Simulation summary

r²SCAN run on hexagonal AlHfNiPd (P6_3mc, hexagonal) finished: mean atoms-in-molecules (AIM) charge on Hf = 1.75 e, mean atoms-in-molecules (AIM) charge on Ni = -1.46 e, mean atoms-in-molecules (AIM) charge on Pd = -1.90 e, mean atoms-in-molecules (AIM) charge on Al = 1.61 e